Simulation summary

| crystal | space group | system | theory | remark | result |
|---|---|---|---|---|---|
| chlorine-terminated Ge(111) surface | - | reaction H2(g) + Cl* → H* + HCl(g) (exchange with a surface group; the two bonds swap partners) at a surface Ge atom, 1.25 nm² cell | HSE06-D3(BJ)//r2SCAN+rVV10 | not checked against measurements | energy barrier measured from the adsorbed state 2.10 eV; apparent activation energy (TS relative to the separated reactants) 2.05 eV; energy barrier of the reverse surface reaction, from adsorbed products 1.78 eV |
| amorphous HfO2 with 6.7 OH per nm² | - | reaction O-H* + HfI4 → O-HfI3* + HI at a full inhibitor layer of ethanol (bound by EtOH + OH* → C2H5O* + H2O; 5.9 per nm²), 1.19 nm² cell | optB88-vdW//r2SCAN+rVV10 | not checked against measurements; one patch of a glass that a learned potential made; the separated products may be too high | reaction energy from the separated reactants to the separated products -0.05 eV |
| ScAl7N8 | #8 | arsenic incorporated on the nitrogen sublattice, an ordered alloy, on the 2a site with 4 Al neighbours at a mean 1.94 Å | DD-RSH-CAM | a further charge may be stable | maximum stable charge state, q_max 6 e; lowest stable charge state 0.00 e |
| TiN (titanium nitride) | #225 | freestanding NW (wire axis ∥ [110], D = 0.98 nm), 24 atoms per repeat, as Ti12N12 | PBEsol on rescaled r2SCAN geometries | this method missed its lab check on elements' work functions | work function 4.14 eV |
| pair of neutral Zn and Zr atoms in vacuum | - | lowest electronic state found, relative to the separate atoms | scalar-relativistic r2SCAN | not checked against measurements; r2SCAN's free Zr atom has a configuration that isn't the lowest in CCSD(T) | potential energy of interaction with the atoms 1.6 Å apart 10.98 eV; potential energy of interaction with the atoms 1.8 Å apart 4.817 eV; potential energy of interaction with the atoms 2 Å apart 1.805 eV; potential energy of interaction with the atoms 2.2 Å apart 0.334 eV; potential energy of interaction with the atoms 2.4 Å apart -0.341 eV; potential energy of interaction with the atoms 2.6 Å apart -0.598 eV |
| low-density amorphous structure of InGaZnO4 at 5.53 grams per cubic centimetre | - | O atom (bonded to 2 In and 1 Ga; 2.75 Å from the defect) at interstitial H (charge +1; as a hydroxyl; nearest metals Zn at 2.4 Å, In at 2.6 Å, In at 2.7 Å, Ga at 2.9 Å and In at 3.4 Å) | LAK on r2SCAN geometries | such values missed their lab check; a learned potential made the glass; includes a lasting rearrangement of the glass | ¹⁷O C_Q 4.09 MHz |
| adsorbed SiF3 on hydroxylated alpha-Al2O3(0001), 15.3 bridging OH/nm² | - | coverage 0.73 per nm², intact | r2SCAN+rVV10 | - | shortest bond from adsorbate Si to surface O 1.96 Å; minimum H-bond length, surface O-H···F (H···acceptor distance) 2.12 Å; largest change in Si–F bond distance upon adsorption 0.045 Å |
| NiAl (nickel monoaluminide) | #221 | freestanding 1.82 nm thick membrane with (110) surface orientation, made, 9 atomic layers | PBEsol on rescaled r2SCAN geometries | - | N(EF) 0.443 states/(eV atom) |
| gaseous Ir(Me-amd)(C2H4)2⁺ | - | doublet, cation of: (N,N'-dimethylacetamidinato)bis(ethylene)iridium | ωB97X-D3(BJ) | - | ZPE 6.617 eV |
| gaseous SiMe3(OMe) | - | name: methoxytrimethylsilane | PBE0-D3(BJ)//ωB97X-D3(BJ) | not checked against measurements | ionisation energy (vertical) 9.49 eV; adiabatic ionization energy 9.02 eV |
| TaN | P-6m2 | WC-type structure, in tension along [10-11], other stresses relaxed | DFT-r2SCAN | - | volume change at 12.5% tensile strain 7.0 %; volume change at 13.8% tensile strain 7.5 %; volume change at 15% tensile strain 7.9 % |
| rutile tin dioxide | - | nitrogen incorporated on the oxygen sublattice, charge +1, spin 1, about Cs symmetry | DFT-HSE06 | such values missed their lab check; this charge is never the stable one; not corrected for spin contamination | spin-spin contribution to the zero-field splitting D 41801 MHz; spin-spin ZFS parameter abs(ESS) 489 MHz |